DFT results

## orthorhombic CN$_4$Si$_2$ (Aea2), Mn interstitial defect
HSE06 results
remark: a lower state may be missing; this method missed its lab check on levels
E$_{ZPL}$ (electron capture, initial charge +2): 3.14 eV
lattice reorganization energy λ (e⁻ capture, initial q = +2): 1.14 eV
avg. phonon energy (e⁻ capture at q = +2): 70 meV
lower-bound estimate of the Huang–Rhys parameter S for electron trapping in charge state +2: 16.4
classical activation energy for non-radiative electron capture by a centre of charge +2: 0.88 eV
emission peak energy for radiative electron capture in charge state +2: 2.00 eV

## cubic ordered Mg$_{0.25}$Zn$_{0.75}$Se (P$\bar{4}$3m), Rh atom occupying a Zn lattice site, ordered alloy
DD-RSH-CAM results
zero-phonon energy for hole capture at a centre of charge -1: 2.49 eV
Franck–Condon relaxation energy on hole trapping by the -1 charge state: 0.38 eV
average phonon energy ⟨ħω⟩ for hole trapping at a defect of charge -1: 21 meV
lower limit of the Huang-Rhys parameter for hole capture at q = -1: 17.9
classical energy barrier for hole capture by multiphonon emission at charge -1: 2.93 eV
emission peak energy for radiative hole capture in charge state -1: 2.11 eV

## cubic ordered Ga$_{0.25}$Al$_{0.75}$P (P$\bar{4}$3m), Ru atom occupying a Ga lattice site, ordered alloy
HSE06 results
E$_{ZPL}$ (electron capture, initial charge +1): 1.29 eV
lattice reorganization energy λ (e⁻ capture, initial q = +1): 0.22 eV
avg. phonon energy (e⁻ capture at q = +1): 38 meV
lower-bound estimate of the Huang–Rhys parameter S for electron trapping in charge state +1: 5.7
classical activation energy for non-radiative electron capture by a centre of charge +1: 1.33 eV
emission peak energy for radiative electron capture in charge state +1: 1.08 eV

## 2H-MoSe$_2$ (P6$_3$/mmc), Fe interstitial defect
r2SCAN+rVV10 with HSE06 band edges results
remark: a lower state may be missing
zero-phonon energy for hole capture at a centre of charge 0: 0.94 eV
Franck–Condon relaxation energy on hole trapping by the 0 charge state: 0.12 eV
average phonon energy ⟨ħω⟩ for hole trapping at a defect of charge 0: 27 meV
lower limit of the Huang-Rhys parameter for hole capture at q = 0: 4.6
classical energy barrier for hole capture by multiphonon emission at charge 0: 1.34 eV
emission FWHM at room temperature for hole capture in charge state 0: 0.20 eV

## rutile GeO2 (P42/mnm), interstitial Pd
r2SCAN with HSE06 band edges results
remark: a lower state may be missing; an unsure finite-size correction
E$_{ZPL}$ (electron capture, initial charge +3): 2.03 eV
lattice reorganization energy λ (e⁻ capture, initial q = +3): 1.18 eV
avg. phonon energy (e⁻ capture at q = +3): 70 meV
lower-bound estimate of the Huang–Rhys parameter S for electron trapping in charge state +3: 16.8
classical activation energy for non-radiative electron capture by a centre of charge +3: 0.16 eV
300 K emission peak width (FWHM) for capture of a CBM electron by the +3 charge state: 0.72 eV

## cubic ordered In$_{0.25}$Al$_{0.75}$P (P$\bar{4}$3m), Co atom occupying an In lattice site, ordered alloy
r2SCAN with HSE06 band edges results
remark: this method missed its lab check on levels
E$_{ZPL}$ (electron capture, initial charge 0): 1.73 eV
lattice reorganization energy λ (e⁻ capture, initial q = 0): 0.24 eV
avg. phonon energy (e⁻ capture at q = 0): 37 meV
lower-bound estimate of the Huang–Rhys parameter S for electron trapping in charge state 0: 6.5
classical activation energy for non-radiative electron capture by a centre of charge 0: 2.34 eV
300 K emission peak width (FWHM) for capture of a CBM electron by the 0 charge state: 0.28 eV

## rhombohedral BaO$_3$Ti, Pt atom occupying a Ba lattice site
DD-RSH-CAM results
E$_{ZPL}$ (electron capture, initial charge +1): 3.01 eV
lattice reorganization energy λ (e⁻ capture, initial q = +1): 1.18 eV
avg. phonon energy (e⁻ capture at q = +1): 71 meV
lower-bound estimate of the Huang–Rhys parameter S for electron trapping in charge state +1: 16.7
classical activation energy for non-radiative electron capture by a centre of charge +1: 0.71 eV
emission peak energy for radiative electron capture in charge state +1: 1.83 eV

## InAlP2 (P-4m2), Mo on In's site
HSE06 results
E$_{ZPL}$ (electron capture, initial charge +1): 1.19 eV
lattice reorganization energy λ (e⁻ capture, initial q = +1): 0.24 eV
avg. phonon energy (e⁻ capture at q = +1): 36 meV
lower-bound estimate of the Huang–Rhys parameter S for electron trapping in charge state +1: 6.7
classical activation energy for non-radiative electron capture by a centre of charge +1: 0.93 eV
emission peak energy for radiative electron capture in charge state +1: 0.94 eV

## cubic SZn, Ir atom occupying a Zn lattice site
HSE06 results
E$_{ZPL}$ (electron capture, initial charge +1): 2.44 eV
lattice reorganization energy λ (e⁻ capture, initial q = +1): 0.38 eV
avg. phonon energy (e⁻ capture at q = +1): 38 meV
lower-bound estimate of the Huang–Rhys parameter S for electron trapping in charge state +1: 9.9
classical activation energy for non-radiative electron capture by a centre of charge +1: 2.80 eV
emission peak energy for radiative electron capture in charge state +1: 2.06 eV

## A-type La$_2$O$_3$, Cu atom occupying a La lattice site
r2SCAN with HSE06 band edges results
remark: this method missed its lab check on levels
E$_{ZPL}$ (electron capture, initial charge -1): 2.83 eV
lattice reorganization energy λ (e⁻ capture, initial q = -1): 1.91 eV
avg. phonon energy (e⁻ capture at q = -1): 38 meV
lower-bound estimate of the Huang–Rhys parameter S for electron trapping in charge state -1: 50.6
classical activation energy for non-radiative electron capture by a centre of charge -1: 0.11 eV
300 K emission peak width (FWHM) for capture of a CBM electron by the -1 charge state: 0.80 eV

## tetragonal ordered Mg$_{0.5}$Zn$_{0.5}$Se (P$\bar{4}$m2), Ge atom occupying a Zn lattice site, ordered alloy
DD-RSH-CAM results
remark: a charge may not be stable
E$_{ZPL}$ (electron capture, initial charge +2): 1.96 eV
lattice reorganization energy λ (e⁻ capture, initial q = +2): 0.71 eV
avg. phonon energy (e⁻ capture at q = +2): 27 meV
lower-bound estimate of the Huang–Rhys parameter S for electron trapping in charge state +2: 26.8
classical activation energy for non-radiative electron capture by a centre of charge +2: 0.55 eV
emission peak energy for radiative electron capture in charge state +2: 1.25 eV

## inverse spinel O$_4$SnZn$_2$ (P4$_1$22), Pd interstitial defect
HSE06 results
remark: a lower state may be missing; this method missed its lab check on levels
zero-phonon energy for hole capture at a centre of charge +1: 1.97 eV
Franck–Condon relaxation energy on hole trapping by the +1 charge state: 1.97 eV

## cubic ordered ZnSe$_{0.25}$S$_{0.75}$ (P$\bar{4}$3m), C interstitial defect, ordered alloy
r2SCAN with HSE06 band edges results
remark: a lower state may be missing
E$_{ZPL}$ (electron capture, initial charge +1): 1.88 eV
lattice reorganization energy λ (e⁻ capture, initial q = +1): 0.49 eV
avg. phonon energy (e⁻ capture at q = +1): 53 meV
lower-bound estimate of the Huang–Rhys parameter S for electron trapping in charge state +1: 9.2
classical activation energy for non-radiative electron capture by a centre of charge +1: 0.99 eV
300 K emission peak width (FWHM) for capture of a CBM electron by the +1 charge state: 0.43 eV

## tetragonal ordered AlSb$_{0.5}$As$_{0.5}$ (P$\bar{4}$m2), Ta atom occupying an Al lattice site, ordered alloy
HSE06 results
E$_{ZPL}$ (electron capture, initial charge +1): 0.76 eV
lattice reorganization energy λ (e⁻ capture, initial q = +1): 0.12 eV
avg. phonon energy (e⁻ capture at q = +1): 32 meV
lower-bound estimate of the Huang–Rhys parameter S for electron trapping in charge state +1: 3.7
classical activation energy for non-radiative electron capture by a centre of charge +1: 0.85 eV
emission peak energy for radiative electron capture in charge state +1: 0.64 eV

## cubic ordered Mg$_{0.125}$Zn$_{0.875}$Se (F$\bar{4}$3m), N interstitial defect, ordered alloy
DD-RSH-CAM results
remark: a lower state may be missing; this method missed its lab check on levels
zero-phonon energy for hole capture at a centre of charge -1: 2.15 eV
Franck–Condon relaxation energy on hole trapping by the -1 charge state: 0.95 eV
average phonon energy ⟨ħω⟩ for hole trapping at a defect of charge -1: 31 meV
classical energy barrier for hole capture by multiphonon emission at charge -1: 0.38 eV
emission peak energy for radiative hole capture in charge state -1: 1.20 eV
emission FWHM at room temperature for hole capture in charge state -1: 0.55 eV

## tetragonal O$_4$SiZr (I4$_1$/amd), vanadium atom occupying a Zr lattice site
DD-RSH-CAM results
remark: this method missed its lab check on levels
E$_{ZPL}$ (electron capture, initial charge 0): 5.49 eV
lattice reorganization energy λ (e⁻ capture, initial q = 0): 1.47 eV
avg. phonon energy (e⁻ capture at q = 0): 73 meV
lower-bound estimate of the Huang–Rhys parameter S for electron trapping in charge state 0: 20.2
classical activation energy for non-radiative electron capture by a centre of charge 0: 2.75 eV
emission peak energy for radiative electron capture in charge state 0: 4.02 eV

## bromellite (BeO), K atom occupying a Be lattice site
r2SCAN with HSE06 band edges + a polaron self-interaction correction results
remark: this method missed its lab check on levels
E$_{ZPL}$ (electron capture, initial charge 0): 6.90 eV
lattice reorganization energy λ (e⁻ capture, initial q = 0): 1.43 eV
avg. phonon energy (e⁻ capture at q = 0): 101 meV
lower-bound estimate of the Huang–Rhys parameter S for electron trapping in charge state 0: 14.1
classical activation energy for non-radiative electron capture by a centre of charge 0: 5.26 eV
300 K emission peak width (FWHM) for capture of a CBM electron by the 0 charge state: 0.91 eV

## cubic ordered Mg$_{0.75}$Cd$_{0.25}$Te (P$\bar{4}$3m), Li atom occupying a Mg lattice site, ordered alloy
r2SCAN+rVV10 with HSE06 band edges + a polaron self-interaction correction results
remark: a charge may not be stable; this method missed its lab check on levels
E$_{ZPL}$ (electron capture, initial charge 0): 2.18 eV
lattice reorganization energy λ (e⁻ capture, initial q = 0): 0.55 eV
avg. phonon energy (e⁻ capture at q = 0): 22 meV
lower-bound estimate of the Huang–Rhys parameter S for electron trapping in charge state 0: 25.6
classical activation energy for non-radiative electron capture by a centre of charge 0: 1.20 eV
300 K emission peak width (FWHM) for capture of a CBM electron by the 0 charge state: 0.41 eV

## beta-MoSi$_2$, Mn interstitial defect
r2SCAN with HSE06 band edges results
remark: an unsure finite-size correction; a lower state may be missing; a charge may not be stable; this method missed its lab check on levels
zero-phonon energy for hole capture at a centre of charge -2: 0.36 eV
Franck–Condon relaxation energy on hole trapping by the -2 charge state: 0.09 eV
emission FWHM at room temperature for hole capture in charge state -2: 0.16 eV

## zinc-blende CdTe, Nb atom occupying a Cd lattice site
DD-RSH-CAM results
zero-phonon energy for hole capture at a centre of charge 0: 1.67 eV
Franck–Condon relaxation energy on hole trapping by the 0 charge state: 0.29 eV
average phonon energy ⟨ħω⟩ for hole trapping at a defect of charge 0: 14 meV
lower limit of the Huang-Rhys parameter for hole capture at q = 0: 20.1
classical energy barrier for hole capture by multiphonon emission at charge 0: 1.67 eV
emission peak energy for radiative hole capture in charge state 0: 1.39 eV

## wurtzite InN (P63mc), Mn on In's site
HSE06 results
remark: an unsure finite-size correction; a less sure level; a charge may not be stable; this method missed its lab check on levels
zero-phonon energy for hole capture at a centre of charge +1: 0.50 eV
Franck–Condon relaxation energy on hole trapping by the +1 charge state: 0.44 eV
average phonon energy ⟨ħω⟩ for hole trapping at a defect of charge +1: 54 meV
lower limit of the Huang-Rhys parameter for hole capture at q = +1: 8.1
classical energy barrier for hole capture by multiphonon emission at charge +1: 0.00 eV

## tetragonal ordered Ga$_{0.5}$Al$_{0.5}$Sb (P$\bar{4}$m2), Bi atom occupying a Ga lattice site, ordered alloy
DD-RSH-CAM results
E$_{ZPL}$ (electron capture, initial charge +1): 0.65 eV
lattice reorganization energy λ (e⁻ capture, initial q = +1): 0.09 eV
emission peak energy for radiative electron capture in charge state +1: 0.56 eV
300 K emission peak width (FWHM) for capture of a CBM electron by the +1 charge state: 0.16 eV